DFT results

crystal, space group, system, theory, remark, result
surface step W(CH3)2* + H* ⟶ W(CH3)* + CH4* on tetragonal WSi2(112) terminated by Si, -, -, harmonic transition-state theory on rev-vdW-DF2, this method missed its lab check on barriers; a much lower path may exist, "log10 of the site-normalized forward rate constant in s⁻¹ at unit coverages, 200 °C 0.7; log10 of the site-normalized forward rate constant in s⁻¹ at unit coverages, 300 °C 3.0; log10 of the site-normalized forward rate constant in s⁻¹ at unit coverages, 400 °C 4.7; log10 of the site-normalized backward rate constant in s⁻¹ at unit coverages, 300 °C 1.6"
the gas-phase protolysis Ir(CH2CHCH2)(CO)3 + HCl → IrCl(CO)3 + CH3CHCH2, -, -, transition-state theory with Eckart tunneling on ωB97M-V//ωB97X-D3(BJ), "this method missed its lab check on rates; part of the path wasn't followed, so the barrier may be higher", log10(k∞/k_coll) at 100 °C -11.0; log10(k∞/k_coll) at 200 °C -9.6; log10(k∞/k_coll) at 300 °C -8.6; log10(k∞/k_coll) at 400 °C -7.9
rearranged configuration of clean monoclinic HfO2(001) after HBr adsorption at 5.7 molecules/nm², -, 1.05 nm² cell, r²SCAN+rVV10, "a rebuilt layer, which a real surface needn't reach; from a provisional projection", "initial-state average ICOHP of the back bonds to O left unbroken, for surface Hf that gains 1 added Br neighbours -5.39 eV; post-modification mean ICOHP of surviving back bonds to O at surface Hf bonded to 1 added Br -4.81 eV"
a free-standing (110) film of 8 cation layers cut from monoclinic (P21/c) Hf0.5Zr0.5O2, -, "Hf and Zr in alternate planes, with 2 H2O taken up on each face per 38 Å² cell", r²SCAN+rVV10, not checked against measurements, "excess energy over the bulk monoclinic (P21/c) polymorph and free H2O molecules at 0 K 88.9 meV per cation; relative energy of the parent bulk polymorph, referenced to bulk monoclinic P21/c 0.4 meV per cation"
lithium nickel phosphide (LiNi2P2), I4/mmm, r2SCAN structure, PBEsol + Boltzmann transport with a constant mean free path, the same calculation in r2SCAN missed its lab check; a component's sign depends on the scattering that is assumed, ordinary low-field Hall coefficient RH for B ∥ a at 295 K (negative for electrons) -1.90 ×10⁻¹⁰ m³/C; low-field ordinary Hall coefficient RH at 295 K for B ∥ c 0.490 ×10⁻¹⁰ m³/C; directional mean of the ordinary Hall coefficient for ωcτ ≪ 1 at 295 K (RH < 0 for electrons) -1.10 ×10⁻¹⁰ m³/C
amorphous In-Ga-Zn-O (In:Ga:Zn = 2:1:3), -, "Ga atom (bonded to 4 O at 1.83 to 1.87 Å), defect-free, quenched sample 1", r²SCAN, such values missed their lab check; a learned potential made the glass, ⁷¹Ga NMR quadrupolar coupling parameter C_Q 11.6 MHz; electric field gradient asymmetry parameter 0.57
Sc-substituted wurtzite AlN (41.7% cation-site substitution), -, "(0001) film at +3% biaxial strain, one quasi-random Al28Sc20N48 cell, lowest unconstrained path found for polarization reversal in 48 formula units", r²SCAN+rVV10, not checked against measurements, switching barrier Eb 23.0 meV per formula unit
amorphous Al2O3 with 7.2 OH per nm², -, "reaction Hthd → thd* + H* (by O-H scission; Hthd = 2,2,6,6-tetramethyl-3,5-heptanedione (enol)), 2.22 nm² cell", ωB97M-V//r²SCAN+rVV10, r2SCAN+rVV10 missed its lab check on barriers; one patch of a glass that a learned potential made; the slab has a lower form, activation barrier from the adsorbed state 0.98 eV; energy of the transition state with respect to the separated reactants -0.60 eV